Computed values

| crystal | space group | case | theory | result |
|---|---|---|---|---|
| AuIn3As2Te2 | P-4m2 | - | DFT-LDA | theoretical band gap Eg 0.0 eV |
| MgHfAg2 | Fm-3m | - | SCAN+rVV10 | DOS near EF (about ±0.2 eV) 0.441 states/eV per atom; mean Fermi speed 6.077 10⁵ m/s |
| MgZn4Se5 | I-4m2 | -1.5% biaxial strain in the (001) plane | DFT (PBEsol) | wavenumber of the lowest-lying optical phonon at the Brillouin zone centre (negative if imaginary) 44.32 cm^-1; ε∞ (isotropic average) 6.785; static refractive index n(0) averaged over directions 2.605; birefringence (ne − no) -0.011 |
| Ir7Cd | Fm-3m | - | r2SCAN meta-GGA | EPC constant λ 0.502; electron mean free path at room temperature 6.082 nm |
| ScZn2SbS3O3 | P1 | - | HSE12 | theoretical band gap Eg 2.3 eV |
| V3In | Pm-3n | on the lattice of Ta3In | DFT-LDA | DOS near EF (about ±0.2 eV) 1.978 states/eV per atom; spin polarisation near the Fermi level -21.89 %; highest spin magnetic moment among all atomic sites 0.354 Bohr magnetons |
| Mg3N2 | P6_3/mmc | -1.5% biaxial strain in the (0001) plane | DFT-LDA | volume per atom 12 A^3/atom |
| Rh2CdHg3 | Cmmm | +1.5% uniaxial strain along [010] | DFT (PBEsol) | theoretical band gap Eg 0.0 eV |